First-principles data

r²SCAN+rVV10 predicts that the band of the C-C stretch of CH bonded to two C and Ru (mixed with the bend of CH bonded to two C and Ru; the higher in wavenumber of 2 such; 2 modes per cell) at the reacting site before the step O-Ru(C5H5)(CO)2* + H2O → O-Ru(OH)(CO)2* + CpH (earlier: RuCpEt(CO)2 binds at O-H and loses Et as C2H6) on SiO2(101) (α-cristobalite, 4.9 single silanols/nm²) (1.6 nm² cell) (remark: such values missed their lab check in r2SCAN+rVV10) has a harmonic wavenumber (intensity-weighted mean) of 1377 cm-1 and a harmonic wavenumber with D in place of H of 1336 cm-1. r²SCAN+rVV10 gives the band of the O-H stretch of weakly hydrogen-bonded OH bonded to two Hf (the higher in wavenumber of 2 such; 2 modes per cell) at the reacting site after the step O-H* + HfCl4 → O-HfCl3* + HCl on a-HfO2 (6.7 OH/nm²) (1.2 nm² cell) (remark: such values missed their lab check in r2SCAN+rVV10; one small patch, and a learned potential made the glass; the product may have lower forms) a harmonic wavenumber (intensity-weighted mean) of 3737 cm-1 and a harmonic wavenumber with D in place of H of 2720 cm-1. r²SCAN+rVV10 gives the band of the antisymmetric deformation of CH3 bonded to Si (6 modes per cell) at the reacting site after the step O-H* + SiMe3(NMe2) → O-SiMe3* + HNMe2 on β-phase Si3N4 (0001) surface with areal densities of 6.0 OH/nm² and 6.0 NH/nm² (1.5 nm² cell) (remark: such values missed their lab check in r2SCAN+rVV10; the product may have lower forms) a harmonic wavenumber (intensity-weighted mean) of 1455 cm-1 and a harmonic wavenumber with D in place of H of 1050 cm-1. r2SCAN gives a pair made of a Mg atom occupying an In lattice site and a P antisite on the In site in InP (indium phosphide) (charge +1, Cs symmetry, local vibrational mode: the 6th highest of 12 found about its light atoms, mostly of atoms other than the defect's P and Mg, in a phonon gap) (remark: its lab check passed, but had no case like this; further local modes may be missing) a harmonic wavenumber of 263 cm-1 and a harmonic wavenumber (²⁶Mg in place of ²⁴Mg at the defect's Mg) of 262 cm-1. PBEsol predicts that the band of the scissor of CH2 bonded to C and Ru (mixed with the antisymmetric deformation of CH3 bonded to Pt; C-C stretch of CH2 bonded to C and Ru; one mode per cell) at the reacting site after the step Pt(MeCp)Me3 → C9H15Pt* + H* (Pt(MeCp)Me3 dissociates at a C-H bond of the ring's methyl) on bare Ru(0001) (1.0 nm² cell) (remark: such values missed their lab check in r2SCAN+rVV10; the product may have lower forms) has a harmonic wavenumber of 1405 cm-1. rev-vdW-DF2 predicts that the band of the twist of GeH2 bonded to two Ge (one mode per cell) at the reacting site after the step Ge2H6(g) → Ge2H5* + H* (at neighbouring atoms of two dimers in one row (bare Si and bare Ge)) on (2×1) reconstruction of clean Si(001) (2.4 nm² cell) (remark: the product may have lower forms) has a harmonic wavenumber of 579 cm-1.